First-principles data

- Sr3Ir4Sn4 (I-43m): r2SCAN meta-GGA principal component of the electric field gradient at the strontium site -13.6 ×10²¹ V/m², EFG asymmetry parameter η at the Sr site 0.00, absolute value of the nuclear quadrupole coupling constant of strontium 100 MHz, highest ν_NQR(Sr) 16.7 MHz, principal component of the electric field gradient at the tin site -20.8 ×10²¹ V/m², EFG asymmetry parameter η at the Sn site 0.00
- Sr2Zn3Al5 (Ibam): r2SCAN meta-GGA volume per atom 20.8 Å3/atom
- LiH2AsO4 (Pna21): r2SCAN meta-GGA number of electrons in occupied 2p states per O atom 5.0, centroid of the occupied O 2p PDOS (E_VBM = 0) -2.15 eV
- Sr3MgSi2O8 (P-3m1): r2SCAN meta-GGA principal component of the electric field gradient at the magnesium site -0.44 ×10²¹ V/m², EFG asymmetry parameter η at the Mg site 0.00, absolute value of the nuclear quadrupole coupling constant of magnesium 2.13 MHz, highest ν_NQR(Mg) 0.638 MHz, principal component of the electric field gradient at the silicon site -2.84 ×10²¹ V/m², EFG asymmetry parameter η at the Si site 0.00
- Sm2GeB2O8 (Pbcn): r2SCAN meta-GGA effective mass of electrons along the crystallographic c axis 0.65 m_0, effective electron mass in the b direction 0.66 m_0, me* along a 1.1 m_0
- Pd3PtAg3 (R-3): r2SCAN meta-GGA volume-normalised absorption cross-section of a small spherical particle in water over 400–700 nm 19 μm²/μm³, volume-normalised absorption cross-section of a small spherical particle in water over 700–1350 nm 4.5 μm²/μm³
- La3Si4 (Immm): r2SCAN meta-GGA Im ε_inter at ħω = 0.5 eV 38, Im ε_inter at ħω = 0.75 eV 27, Im ε_inter at ħω = 1 eV 30, Im ε_inter at ħω = 1.25 eV 29, Im ε_inter at ħω = 1.5 eV 23, Im ε_inter at ħω = 2 eV 16
- Ba3W2O9 (R-3c): r2SCAN meta-GGA K0 77 GPa
- NaUGeO5 (C2/c): r2SCAN+U shifted to the HSE06 gap optical absorption edge at 1 μm⁻¹ (direct transitions only) 5.23 eV, calculated absorption edge offset above Eg 1.31 eV, optical absorption edge at 10 μm⁻¹ (direct transitions only) 5.48 eV, absorption coefficient at 589 nm from direct transitions 0.00 per μm, η_max of an ideal 0.5 μm thick solar cell (direct transitions only) 0.0 %
- Ba2Au6ZnSn (C2/m): r2SCAN meta-GGA plasma frequency ωp 3.33 eV, Fermi-surface rms average of vF 5.96 ×10⁵ m/s, bulk resistivity × electron mean free path 27.9 ×10⁻¹⁶ Ω m², minimum plasma frequency 2.38 eV, Drude plasma energy (maximum over directions) 3.89 eV, ρ0λ along the best axis 21.2 ×10⁻¹⁶ Ω m²
- CuTiF6 (C2/c): r2SCAN+U NN Ti–F separation 1.86 Å, NN Cu–F separation 1.90 Å
- SrMg2Ga2N4 (Cm): GW (G₀W₀@r2SCAN) calculated smallest direct band-gap energy Eg,dir 3.33 eV, quasi-particle pole strength at the valence band top 0.77, quasi-particle pole strength at the conduction band bottom 0.81, calculated electronic band gap Eg with SOC included 3.33 eV, calculated direct band gap with SOC 3.33 eV